compound	case	method	remark	Ga 1s XPS binding energy shift (initial-state approximation) referenced to the mean of all Ga sites in the defect-free film [eV]
InGaZnO₄ in the amorphous phase	Ga atom (neighbours O at 1.81, 1.82, 1.85 and 1.87 Å; nearest metal Zn at 2.86 Å), defect-free, quenched sample 5	DFT (r2SCAN)	not checked against measurements; a learned potential made the glass	-0.06